DFT results

pristine gold (111) substrate, surface Au atom (bonded to H and 9 Au; 0.1 Å above the adsorbate-free surface's top heavy atom; one of 4 alike) beside the adsorbed product of the step H2 → H* + H* (H2 dissociates at a bond to H), surface concentration Γ = 0.86 nm⁻²; PBEsol ΔSCF on r²SCAN+rVV10 geometries (remark: the real surface's full reconstruction is left out; the product may have lower forms); Au 4f7/2 core-level binding energy relative to EF (calibrated against one experimental peak): 83.76 eV; XPS chemical shift of Au 4f7/2 from the substrate component: -0.18 eV